With SevenNet-0 (machine-learned potential), we obtain for a (1 0 0)-oriented FeRu2V5 surface (I4/mmm) (10.3 Å thick layer) a surface energy of 2.40 J/m2.